Compound; Case; Functional; Total magnetic moment per atom [μB/atom]
Hf2CoNi6; (001)-cut slab, around 12 Å in thickness, indices relative to the ordered structure's axes, outermost Ni exchanged for Pd; DFT-HSE06; 0.35